Calculated properties

At the r2SCAN meta-GGA level, a Ga atom (bonded to 4 O; 3.98 Å from the defect) at an O vacancy (charge +2; the missing O was bonded to 2 Ga and 1 Zn; nearest metals Ga at 1.6 Å, Ga at 2.4 Å, Zn at 2.7 Å, Ga at 3.0 Å and Ga at 3.5 Å) in amorphous In-Ga-Zn oxide (In:Ga:Zn = 1:4:1) (remark: not checked against measurements; a learned potential made the glass; includes a lasting rearrangement of the glass; without the cell's charged background, about 0.2 eV higher per unit of positive charge; with the core hole its sign may differ) shows an initial-state contribution to the Ga 1s binding energy shift from the average over Ga atoms in the defect-free film of 0.17 eV and a Ga 1s binding energy shift in the initial-state approximation, relative to the same atom without the defect of -0.02 eV. At the r2SCAN meta-GGA level, a Ga atom (bonded to 4 O; 2.97 Å from the defect) at an O vacancy holding one H (charge +1; as H on metal; the missing O was bonded to 4 Ga; nearest metals Ga at 1.9 Å, Ga at 2.2 Å, Ga at 2.3 Å, Ga at 2.5 Å and Ga at 3.3 Å) in amorphous indium-gallium oxide (1:5 In:Ga) (remark: not checked against measurements; a learned potential made the glass; without the cell's charged background, about 0.2 eV higher per unit of positive charge; with the core hole its sign may differ) shows an initial-state contribution to the Ga 1s binding energy shift from the average over Ga atoms in the defect-free film of 0.49 eV and a Ga 1s binding energy shift in the initial-state approximation, relative to the same atom without the defect of 0.06 eV. According to r2SCAN meta-GGA, a Ga atom (bonded to 4 O; 3.73 Å from the defect) at interstitial H (charge +1; as a hydroxyl; nearest metals Ga at 2.5 Å, Zn at 2.6 Å, Zn at 2.7 Å, Ga at 2.8 Å and Zn at 3.0 Å) in amorphous Ga-Zn oxide (Ga:Zn = 1:2) (remark: not checked against measurements; a learned potential made the glass; includes a lasting rearrangement of the glass; without the cell's charged background, about 0.2 eV higher per unit of positive charge; with the core hole its sign may differ) has an initial-state contribution to the Ga 1s binding energy shift from the average over Ga atoms in the defect-free film of 0.26 eV and a Ga 1s binding energy shift in the initial-state approximation, relative to the same atom without the defect of -0.09 eV. At the r2SCAN meta-GGA level, a Ga atom (bonded to 4 O; to 5 O without the defect; 2.32 Å from the defect) at an O vacancy (charge 0; the missing O was bonded to 3 Ga; nearest metals Ga at 1.4 Å, Ga at 1.6 Å, Ga at 2.3 Å, In at 3.2 Å and In at 3.7 Å) in amorphous indium-gallium oxide (1:2 In:Ga) (remark: not checked against measurements; a learned potential made the glass; includes a lasting rearrangement of the glass; with the core hole its sign may differ) shows an initial-state contribution to the Ga 1s binding energy shift from the average over Ga atoms in the defect-free film of 0.20 eV and a Ga 1s binding energy shift in the initial-state approximation, relative to the same atom without the defect of 0.33 eV. According to r2SCAN meta-GGA, a Ga atom (neighbours O at 1.84, 1.87 and 1.87 Å; H at 1.56 Å; nearest metal Zn at 3.08 Å; 1.56 Å from the defect) at an O vacancy holding one H (charge +1; as H on metal; the missing O was bonded to 2 Ga and 1 Zn; nearest metals Ga at 1.8 Å, Zn at 2.1 Å, Ga at 2.7 Å, Ga at 3.6 Å and Ga at 3.6 Å) in amorphous gallium-zinc oxide (2:1 Ga:Zn) (remark: not checked against measurements; a learned potential made the glass; without the cell's charged background, about 0.2 eV higher per unit of positive charge; with the core hole its sign may differ) has an initial-state contribution to the Ga 1s binding energy shift from the average over Ga atoms in the defect-free film of -0.09 eV and a Ga 1s binding energy shift in the initial-state approximation, relative to the same atom without the defect of 0.01 eV. At the r2SCAN meta-GGA level, a Ga atom (bonded to 4 O; 3.67 Å from the defect) at interstitial H (charge -1; as a hydroxyl; nearest metals Ga at 2.4 Å, Ga at 2.5 Å, Ga at 2.5 Å, Ga at 2.7 Å and Ga at 2.9 Å) in amorphous gallium-zinc oxide (5:1 Ga:Zn) (remark: not checked against measurements; a learned potential made the glass; metals trap two of the electrons; includes a lasting rearrangement of the glass; without the cell's charged background, about 0.2 eV higher per unit of positive charge; with the core hole its sign may differ) shows an initial-state contribution to the Ga 1s binding energy shift from the average over Ga atoms in the defect-free film of 0.46 eV and a Ga 1s binding energy shift in the initial-state approximation, relative to the same atom without the defect of 0.11 eV. According to r2SCAN meta-GGA, a Ga atom (bonded to 4 O; 3.43 Å from the defect) at an O vacancy with one H 2.7 Å away (charge -1; as H on metal; the missing O was bonded to 1 Ga and 2 Zn; the metals nearest to the vacant site are Ga at 1.4 Å, Zn at 1.8 Å, Ga at 2.9 Å, Zn at 3.4 Å and Ga at 3.7 Å) in InGaZnO<sub>4</sub> (amorphous, low density, 5.53 g/cm³) (remark: not checked against measurements; a learned potential made the glass; metals trap two of the electrons, and in HSE06 such forms are almost never as stable as charge +1; without the cell's charged background, about 0.2 eV higher per unit of positive charge; with the core hole its sign may differ) has an initial-state contribution to the Ga 1s binding energy shift from the average over Ga atoms in the defect-free film of 0.16 eV and a Ga 1s binding energy shift in the initial-state approximation, relative to the same atom without the defect of -0.06 eV. At the r2SCAN meta-GGA level, a Ga atom (with a share of the trapped electrons; neighbours O at 1.87, 1.90 and 1.93 Å; nearest metal Zn at 2.43 Å; 4.28 Å from the defect) at an O vacancy holding one H (charge -1; as H on metal; the missing O was bonded to 1 Ga and 3 Zn; nearest metals Zn at 1.7 Å, Zn at 1.9 Å, Ga at 2.2 Å, Zn at 2.6 Å and Ga at 3.2 Å) in amorphous gallium-zinc oxide (1:1 Ga:Zn) (remark: not checked against measurements; a learned potential made the glass; metals trap two of the electrons; without the cell's charged background, about 0.2 eV higher per unit of positive charge; with the core hole its sign may differ) shows an initial-state contribution to the Ga 1s binding energy shift from the average over Ga atoms in the defect-free film of -0.42 eV and a Ga 1s binding energy shift in the initial-state approximation, relative to the same atom without the defect of -0.23 eV.